monoclinic P21/c ZrO₂ co-doped with Ca (3.12%) and W (3.12%) on the cation sublattice, stress-free, one quasi-random Zr30CaWO64 cell
functional: HSE06 hybrid DFT
remark: not checked against measurements
average ion-clamped dielectric constant ε_∞: 4.53

CCCHCO adsorbed on the Ir(100) surface
functional: r2SCAN+rVV10//rev-vdW-DF2
remark: the same calculation in rev-vdW-DF2 missed its lab check
formation energy referenced to gas-phase CH₄, H₂O and H₂: 5.05 eV

bare rutile TiO2(110), ordered monolayer of the thiol C7H8S (R-SH → RS* + H*, R = benzyl, H* on a surface anion), 5.23 molecules per nm², 2 per cell
functional: rev-vdW-DF2
remark: this kind of calculation missed its lab check; sensitive to the slab's thickness; not every molecule is bonded to the surface; protons moved, so the layer isn't quite the equation's product
z_max(molecules) − z_max(uncoated surface), excluding H atoms: 7.2 Å

a-In-Ga-O (cation ratio In:Ga = 1:2), Ga atom (bonded to 4 O; 3.60 Å from the defect) at an O vacancy holding one H (charge +1; as H on metal; the missing O was bonded to 1 In and 2 Ga; nearest metals Ga at 1.7 Å, In at 2.0 Å, Ga at 2.6 Å, Ga at 3.3 Å and In at 3.4 Å)
functional: r2SCAN meta-GGA
remark: such values missed their lab check; a learned potential made the glass
gallium-71 quadrupolar coupling C_Q: -11.2 MHz
asymmetry parameter of the nuclear quadrupole interaction: 0.42

gaseous SbMe2(tBu)⁺, doublet, cation of: (tert-butyl)dimethylantimony
functional: ωB97X-D3(BJ)
shortest centre–ligand Sb–C bond distance: 2.105 Å
maximum centre-to-ligand Sb–C distance: 2.166 Å
minimum bond angle θ(C–Sb–C): 105 degrees
θ_max(C–Sb–C): 110 degrees

a-Ga-Zn-O (cation ratio Ga:Zn = 2:1), O atom (bonded to 2 Ga and 1 Zn; 3.92 Å from the defect) at interstitial H (charge -1; as a hydroxyl; nearest metals Ga at 2.5 Å, Zn at 2.5 Å, Zn at 2.5 Å, Zn at 2.6 Å and Ga at 2.7 Å)
functional: r2SCAN meta-GGA
remark: such values missed their lab check; a learned potential made the glass; metals trap two of the electrons; includes a lasting rearrangement of the glass
¹⁷O C_Q: 5.59 MHz
asymmetry parameter of the nuclear quadrupole interaction: 0.72

Ti on Si's site near the interface of nitrided SiO2 on the polar faces of 4H-SiC, 3.1 Å into the 4H-SiC from interface 1, the Si face, (0001), of 4H-SiC against nitrided SiO2
functional: r2SCAN meta-GGA
remark: one site in one model
E_t − E_v (0/-1), 4H-SiC: 2.52 eV

parallel bilayer of GaS in AbbA AbbA stacking, under a vertical pressure of 2 GPa, sites lettered from the bottom, anions in capitals
functional: DFT-LDA
remark: not checked against measurements
energy or enthalpy relative to AbbA BccB stacking: 140.33 meV per unit cell
interlayer spacing d (between the facing atomic planes): 3.394 Å

A-type La₂O₃, silicon substituting for lanthanum adjacent to the oxygen self-interstitial, charge -1, on the O site with 4 La at 2.37 to 2.45 Å, atom: O with 1 Si at 1.68 Å and 3 La at 2.63 to 2.77 Å, 1.7 Å from the defect
functional: HSE06 ΔSCF on r2SCAN geometries
remark: such values missed their lab check
O 1s core-level shift relative to the same site in the perfect crystal: 0.84 eV
O 1s BE shift referenced to the mean over O sites in the pristine host: 0.97 eV

monoclinic ZrO₂ in P2₁/c, #14, bismuth substituting for zirconium, net spin 1 μB at charge 0 and 0 μB at charge -1
functional: HSE06 + one-dimensional multiphonon theory
remark: one charge is never the lowest (negative U); the host also self-traps holes; other routes probably dominate; such values missed their lab check badly, and real capture can be far faster
hole trapping cross-section at 300 K, direct multiphonon mechanism, trap charge -1 before capture: 4e-19 cm²
hole trapping cross-section at 150 K, direct multiphonon mechanism, trap charge -1 before capture: 4.2e-19 cm²
hole trapping cross-section at 450 K, direct multiphonon mechanism, trap charge -1 before capture: 6.2e-19 cm²
hole capture coefficient C_p at 300 K by direct multiphonon capture, initial charge state -1: 2.5e-12 cm³/s
local Arrhenius activation energy of the cross-section for capturing a hole at charge -1, near 300 K: 0.02 eV

organosilicate glass (SiCOH) with CH2 as a quarter of its bridges (modelled as Si32C16O48H32), reaction Si-C + H2S → Si-SH + H-C of one molecule with one Si-C bond, at one 1.84 Å bond picked as typical, with the attacked Si bonded to 3 O and 1 C, and the leaving C to 2 H and 2 Si at angles of 110°, 110° and 110° to the bond, in the product
functional: r2SCAN+rVV10
remark: the glass is a bond-switching model
distance of the departing carbon atom from the attacked silicon atom: 3.53 Å
distance of the molecule's sulfur atom from the attacked silicon atom: 2.16 Å
separation between the incoming molecule's S and the transferred H: 2.65 Å
C···H distance (leaving atom to transferred atom): 1.09 Å

AlP in F4̄3m, #216, in tension along [100], other stresses relaxed
functional: r2SCAN meta-GGA
dilatation at 15% applied strain in tension: 6.6 %
dilatation at 17.5% applied strain in tension: 8.0 %
dilatation at 20% applied strain in tension: 9.6 %
dilatation at 22.5% applied strain in tension: 11.4 %
dilatation at 25% applied strain in tension: 13.2 %
dilatation at 27.5% applied strain in tension: 15.2 %

monoclinic P21/c Hf₀.₅Zr₀.₅O₂ co-doped with Si (3.12%) and Ce (3.12%) on the cation sublattice, stress-free, one quasi-random Hf15Zr15SiCeO64 cell
functional: HSE06 hybrid DFT
remark: not checked against measurements
calculated E_g (counting any defect levels): 4.24 eV

gas-phase oxygen transfer Cu(acac) + N2O → CuO(acac) + N2, acac: acetylacetonate
functional: ωB97X-D3(BJ)
reaction entropy change ΔS at 298 K and a pressure of 1 bar: 11.4 J/(mol K)
ΔZPVE from reactants to products: -9.1 kJ mol⁻¹

excess argon atom in a-Ti₃₅Si₂₂N₄₃, in one cell, at the highest saddle of the easiest endless path, with nearby atoms Ti 2.49, N 2.51, Ti 2.52, N 2.56, Si 2.56, Si 2.63, N 2.68, N 2.68, N 2.78, Ti 3.00 Å away
functional: r2SCAN meta-GGA
remark: a learned potential made the glass; no mode is imaginary here, as the unstable one also moves the host
lowest of the three Ar vibrational frequencies with host atoms fixed: 185 cm^-1
frozen-host Ar vibrational frequency ν_2 (second of three in ascending order): 281 cm^-1
highest of the three Ar vibrational frequencies with host atoms fixed: 328 cm^-1

amorphous In-Ga-Zn-O (In:Ga:Zn = 1:3:6), O atom (bonded to 1 Ga and 3 Zn; 3.80 Å from the defect) at an O vacancy (charge +2; the missing O was bonded to 1 Ga and 2 Zn; nearest metals Zn at 2.3 Å, Zn at 2.4 Å, Ga at 2.5 Å, Zn at 2.9 Å and Ga at 3.0 Å)
functional: r2SCAN meta-GGA
remark: not checked against measurements; a learned potential made the glass; without the cell's charged background, about 0.2 eV higher per unit of positive charge; with the core hole its sign may differ
initial-state O 1s core-level binding energy shift relative to the O average in the defect-free film: 0.20 eV
O 1s BE shift (initial state only, same atom, defective minus pristine): 0.04 eV

amorphous Ga-Zn oxide (Ga:Zn = 1:1), O atom (bonded to 2 Ga and 1 Zn; 2.68 Å from the defect) at an O vacancy (charge 0; the missing O was bonded to 2 Ga and 1 Zn; nearest metals Ga at 1.5 Å, Ga at 1.7 Å, Ga at 3.5 Å, Ga at 3.6 Å and Zn at 3.6 Å)
functional: HSE06 on r2SCAN geometries
remark: such values missed their lab check; a learned potential made the glass; includes a lasting rearrangement of the glass
¹⁷O C_Q: 5.23 MHz

alpha-Al2O3 in R-3c, Pb on Al's site, net spin 1 μB at charge 0 and 0 μB at charge -1
functional: r2SCAN meta-GGA
remark: such energies were too low in their lab check
vertical emission energy for radiative electron capture at charge state 0: 2.32 eV
vertical defect-to-conduction-band transition energy, initial charge -1: 4.78 eV
E_em^vert (h⁺ capture, initial q = -1): 2.37 eV
E_opt (vertical), hole photoionization to the valence band from charge 0: 4.83 eV

BAs in F4̄3m, #216, in uniaxial strain normal to (100), lateral lattice held
functional: RPBE
tensile stress (true) at 1.2% extension: 3.06 GPa
tensile stress (true) at 3% extension: 7.45 GPa
tensile stress (true) at 6% extension: 14.3 GPa
tensile stress (true) at 9% extension: 20.6 GPa
tensile stress (true) at 12% extension: 26.2 GPa
tensile stress (true) at 15% extension: 31.2 GPa

an intermediate of the gas-phase ligand exchange Ir(Me-amd)(CO)2 + Si2H6 → IrH(CO)2 + CH3NC(CH3)N(CH3)SiH2SiH3, singlet, whose only reacting bonds are the old Ir-N and the new Ir-H; Me-amd: N,N'-dimethylacetamidinate
functional: PW6B95-D3(BJ)//ωB97X-D3(BJ)
remark: not checked against measurements
ΔH(298 K) relative to separated reactants: -57.1 kJ mol⁻¹

interstitial O near the interfaces of ZrO₂ over SiO₂ on Si(001), 0.2 Å into the amorphous SiO2 from interface 3, the second interface of SiO2 with ZrO2, bonded to 1 O + 2 Zr at charge 0, bonded to 2 Zr at charge -2
functional: HSE06 hybrid DFT
remark: one site in one model; one charge is only metastable; the defect moves or rebonds away from this site; not converged with the cell's size; its depth differs with its charge; this method missed its lab check; includes rebonding
ΔQ = (Σ m_i ΔR_i²)^½ between charge states 0 and -1: 6.9 amu^½ Å

WS₂, sulfur recoil atom, 2H polytype, bonded to 3 W, 150-atom cell at 0 K, at r2SCAN+rVV10's lattice, kicked along [-0.11 -0.89 1 -0.55], 104° from pointing at a bonded neighbour, on a line that passes 1.1 Å from the S atom 4.7 Å ahead, one trajectory after a recoil of 15.7 eV
functional: r2SCAN molecular dynamics
E_pot(t = 40.21 fs) − E_pot(perfect crystal): 11.51 eV
E_pot(t = 58.05 fs) − E_pot(perfect crystal): 11.40 eV
E_pot(t = 88.18 fs) − E_pot(perfect crystal): 10.25 eV
E_pot(t = 131.73 fs) − E_pot(perfect crystal): 12.20 eV
E_pot(t = 201.05 fs) − E_pot(perfect crystal): 11.76 eV
E_pot(t = 294.48 fs) − E_pot(perfect crystal): 10.45 eV

HfZrO4 in Pc, Ga on Hf's site next to N on O's site, polar orthorhombic phase, Hf and Zr in alternate (001) planes, charge +3, spin 1/2, on the O site with 1 Hf and 2 Zr at a mean 2.11 Å, about C1 symmetry, nucleus: Hf with 7 O at 2.09 to 2.27 Å, 2.98 Å from the atom with the most spin
functional: DD-PBE0 on HSE06 geometries
spin density integrated over the atom's Voronoi cell: 0.006 electrons

3C-GaP, antimony substituting for gallium, net spin 1 μB at charge +1 and 0 μB at charge 0
functional: DD-r2SCAN
(+/0) donor level above the valence band: 1.43 eV
(+/0) donor level below the conduction band: 0.92 eV

baddeleyite-type HfO₂, magnesium substituting for hafnium adjacent to yttrium substituting for hafnium, charge 0, spin 1/2, about C1 symmetry, nucleus: O with 3 Hf at 2.05 to 2.14 Å, 3.28 Å from the atom with the most spin
functional: r2SCAN on HSE06 geometries
¹⁷O NQCC: 0.99 MHz
spin density integrated over the atom's Voronoi cell: 0.101 electrons

Mg on Nb's site in amorphous NbN, mean over sites
functional: r2SCAN meta-GGA
remark: a learned potential made the glass
electrons lost by Mg according to Bader charge analysis: 1.70 e
volume of the Bader basin of Mg: 4.8 Å^3
magnetic moment of Mg: 0 μ_B
minimum interatomic distance to Mg: 2.12 Å

HfAl₂O₅ glass, one Kr atom, at one cell's bottleneck, in a ring of 5 Al and 5 O atoms, centred 1.17 Å from the nearest atom of the undisturbed glass, closest contact Kr to Al 2.48 Å
functional: rev-vdW-DF2 on r2SCAN+rVV10 geometries
remark: not checked against measurements; a learned potential made the glass; bonds of the glass change; a lower path may be missing
E_TS − E_gas for permeation (TS: highest point of the easiest path through the glass, gas: free-gas reference state): 5.88 eV
migration energy E_m (deepest site to the peak of the lowest-barrier path across the glass): 4.11 eV

polar orthorhombic (Pca21) ZrO2 with Ca on 6.25% of the cation sites and Nb on 12.5% of the cation sites, stress-free, one quasi-random Zr26Nb4Ca2O64 cell, single domain, axis 1 the long one and 3 along the polarization as counted from fluorite
functional: DFT-LDA
remark: not checked against measurements
piezoelectric tensor component e33: -1.39 C m⁻²
piezoelectric tensor component e31: -1.27 C m⁻²
piezoelectric tensor component e32: -1.68 C m⁻²
piezoelectric tensor component e15: -0.09 C m⁻²
piezoelectric tensor component e24: 0.99 C m⁻²

GaF3(01-12) at its fivefold site, ligand transfer F* + GeCl4 → Cl* + GeFCl3, which hands Cl to a top Ga atom (originally bonded to 5 F), 2.01 nm² cell
functional: rev-vdW-DF2//r2SCAN+rVV10
remark: r2SCAN+rVV10 missed its lab check on barriers; a more strongly bound state lies off this path; the ligand ends on another atom
effective activation energy E_a,eff (largest uphill climb from any state to a later one, desorption included): 0.47 eV

IrSi in Pnma, #62, palladium diffusion by exchange with a vacancy, on Si's site, paired with a vacancy of Si, axes b < a < c
functional: RPBE on r2SCAN geometries
remark: not checked against measurements; an upper bound; activation energies built on it missed their lab check
energy barrier for migration parallel to [010]: 0.75 eV
upper bound on the migration barrier for three-dimensional diffusion: 1.83 eV
maximum saddle-point energy of the dopant-moving jumps, with the lowest dopant–vacancy pair as zero: 0.16 eV

fluorinated (111) face of bixbyite-structured Y₂O₃ carrying 3.1 bridging fluorine atoms per square nanometer, S atom (in C2H5S; bonded to C, and to 3 Y of the surface) of reacted EtSH (split into C2H5S (on Y) and H (on O)), coverage 0.52 per nm²
functional: HSE06 ΔSCF on r2SCAN+rVV10 geometries
remark: not checked against measurements; other products may be lower
S 2p3/2 BE shift from S bonded to H and C in ethyl mercaptan vapor: -3.06 eV

amorphous In-Ga-Zn-O (In:Ga:Zn = 5:1:3), Zn atom (bonded to 4 O; 2.75 Å from the defect) at an O vacancy (charge +2; the missing O was bonded to 2 In and 2 Zn; nearest metals In at 2.1 Å, Zn at 2.4 Å, In at 2.5 Å, Zn at 2.7 Å and Zn at 2.9 Å)
functional: r2SCAN meta-GGA
remark: not checked against measurements; a learned potential made the glass; includes a lasting rearrangement of the glass; without the cell's charged background, about 0.2 eV higher per unit of positive charge; with the core hole its sign may differ
initial-state Zn 1s core-level binding energy shift relative to the Zn average in the defect-free film: 0.11 eV
Zn 1s BE shift (initial state only, same atom, defective minus pristine): 0.07 eV